The reaction RuCp2 → C10H9Ru* + H* (by C-H scission; RuCp2 = bis(cyclopentadienyl)ruthenium) at a full inhibitor layer of acetic acid (bound by AcOH → C2H3O2* + ½ H2; 7.6 per nm²), less one molecule per cell, on clean ruthenium (0001) surface (1.57 nm² supercell, gas pressure 10 Pa) was studied in transition-state theory on rev-vdW-DF2//r²SCAN+rVV10 (remark: not checked against measurements; with estimated vibrations), where its Arrhenius activation energy of the surface reaction starting from the adsorbed state at 250 °C equals 2.74 eV, its decadic logarithm of the rate coefficient in s⁻¹ for reaction out of the adsorbed state at 250 °C equals -14.3, its log10 of the back-reaction rate constant in s⁻¹ at 250 °C equals 11.7 and its lg of the reactive collision probability at the surface at 250 °C equals -27.8. m-Hf0.5Zr0.5O2 (space group P21/c) with uncompensated oxygen vacancies at 3.12% of oxygen sites (lattice-matched to the polar phase's (111) plane under 0% biaxial strain, own minimum-energy orientation, cation disorder from a single Hf16Zr16O62 SQS) was studied in DFT (PBEsol) (remark: not checked against measurements; the monoclinic phase is strongly distorted), where its pseudocubic lattice parameter, shortest axis equals 5.073 Å, its intermediate pseudocubic lattice constant equals 5.174 Å and its maximum pseudocubic lattice parameter equals 5.369 Å. Within DFT (r2SCAN), a •N≡Si2Ga center near the Si3N4 interface with polar GaN surfaces (1.3 Å into the amorphous Si3N4 from interface 1, the Ga face, (0001), of GaN against Si3N4, total charge 0, reaction: N-H + H′2 → N-H′ + HH′) (remark: one path at one site in one model; an end point may not be fully relaxed; more than one step, with one saddle converged; not checked against measurements) is found to have a transition state (TS) energy with the non-interacting neutral passivated defect and H2 gas molecule as the reference of 2.36 eV. Within LAK ΔSCF on r²SCAN geometries, a W atom (bonded to 2 O at 2.14 to 2.41 Å, 1 Al at 2.62 Å and 7 W at 2.63 to 3.18 Å; in the electrode's outer plane) in a stack of amorphous Al2O3 between W(110) electrodes with 6.2 more O per nm² (remark: atoms' shifts narrowly missed their lab check; one small model of the interface; the stack has a lower, rebuilt form) is found to have a Fermi-level-referenced W 4f7/2 binding energy (calibrated with one measured line) of 31.30 eV and a W 4f CLS vs. mean BE inside the electrode of 0.11 eV. the reaction of InCl3 with N2H4 to form In(NH2NH)Cl2 and HCl in the gas phase was studied in ωB97X-D3(BJ), where its S(products) − S(reactants) at 298 K and 1 bar equals 0.1 J/(mol K) and its ΔZPVE from reactants to products equals -13.9 kJ mol⁻¹. an adlayer of tmeda on Al/Co-terminated CoAl(110) (0.91 nm² cell, tmeda: tetramethylethylenediamine) was studied in RPBE//rev-vdW-DF2 (remark: not checked against measurements), where its mean adsorption energy (per adsorbate, negative for favorable adsorption) at a surface density of 1.1 nm⁻² equals 0.27 eV and its mean adsorption energy (per adsorbate, negative for favorable adsorption) at a surface density of 2.2 nm⁻² equals 0.54 eV. Within PBEsol + non-self-consistent spin-orbit coupling on rescaled r²SCAN geometries, a freestanding 3.11 nm thick membrane with (111) surface orientation, made of cubic Ir [Fm-3m] (14 atomic layers thick, top surface covered by an ordered oxygen overlayer at 7.8 atoms nm⁻², T = 300 K, current ∥ [10-1]) (remark: not checked against measurements) is found to have a ballistic conductance per unit width for a Fermi level shift of -0.2 eV of 53.2 G₀/nm, a ballistic conductance per unit width for a Fermi level shift of -0.1 eV of 53.5 G₀/nm, a ballistic conductance per unit width for a Fermi level shift of +0.1 eV of 52.1 G₀/nm and a ballistic conductance per unit width for a Fermi level shift of +0.2 eV of 50.3 G₀/nm. Within HSE06 on r²SCAN+rVV10 geometries, Ruddlesden-Popper Ca4Zr3O10 (stress-free) (remark: not checked against measurements; the Ruddlesden-Popper cell can't hold tilts that may lower it) is found to have an energy relative to 3 perovskite CaZrO3 + 1 rock-salt CaO of 222.1 meV per formula unit. Within hybrid DFT (HSE06), missing O atom near the interface of a Si4O5N2 film on Si(001) (1.3 Å from interface 2 in a-Si4O5N2, coordinated by 2 Si) (remark: one site in one model; one charge is only metastable; this method missed its lab check) is found to have a (+2/0) charge transition level above the a-Si4O5N2 VBM of 1.41 eV, a trap level (+2/0) below E_C of a-Si4O5N2 of 4.59 eV, a thermodynamic transition level ε(+1/0) relative to the Si valence band maximum of -1.66 eV, a separation of the Si conduction-band bottom from the +1/0 charge-state transition level, E_CBM − ε of 2.79 eV, a (+1/0) charge transition level above the a-Si4O5N2 VBM of 0.59 eV and a trap level (+1/0) below E_C of a-Si4O5N2 of 5.41 eV. Within TASK, interstitial hydrogen close to the interface of nitridated SiO2 on the polar faces of 4H-SiC (1.0 Å into the 4H-SiC from interface 1, the Si face, (0001), of 4H-SiC against nitrided SiO2, bonded to 1 C + 1 Si at charge +1, bonded to 2 Si at charge -1) (remark: one site in one model; its depth differs with its charge; the same calculation in HSE06 missed its lab check) is found to have an E(+1/-1) − E_V in terms of the 4H-SiC valence band edge of 1.66 eV. a stack of monoclinic HfO2(010) between TiN(001) electrodes with 7.5 more O per nm² (interface 1) was studied in LAK (remark: one small model of the interface; the same calculation in HSE06 failed its lab check on electron barriers), where its hole barrier Φ_h (E_F to oxide VBM) equals 2.76 eV. A Zn atom (bonded to 3 O; 3.38 Å from the defect) at an O vacancy holding one H (charge -1; as H on metal; the missing O was bonded to 3 In; nearest metals In at 2.0 Å, In at 2.2 Å, In at 2.3 Å, Ga at 3.2 Å and Zn at 3.6 Å) in a-InGaZnO4 at a low density of 4.75 g/cm³ was studied in DFT (r2SCAN) (remark: not checked against measurements; a learned potential made the glass; it may ionize in a larger cell; metals trap two of the electrons, and in HSE06 such forms are almost never as stable as charge +1; without the cell's charged background, about 0.2 eV higher per unit of positive charge; with the core hole its sign may differ), where its Zn 1s binding energy shift in the initial-state approximation, relative to the Zn mean in the pristine film equals 0.64 eV and its initial-state ΔBE(Zn 1s) vs. the same atom without the defect equals 0.05 eV.